First-principles data

orthorhombic Ba₂SrO₃ (space group Cmcm), at 3 GPa by r²SCAN → ε_s 17.3
trigonal In₃AlP₂Sb₂ (space group P3m1), on the lattice of Ga3AlP2Sb2 by r²SCAN (remark: doubtful: the gap is so narrow that the bands may be crossed or inverted) → computed smallest direct gap 0.069 eV
B1 indium arsenide, -2% biaxial strain in the (001) plane by PET-OMat-S (machine-learned potential) → strain energy E_s 8.895 meV per atom, mean in-plane stress σ_∥ (positive = tensile) -3.095 GPa
V3W5 (space group Im-3m), on the lattice of Nb3W5 by GGA-PBEsol → resistivity ρ at 300 K 6.9 micro-ohm cm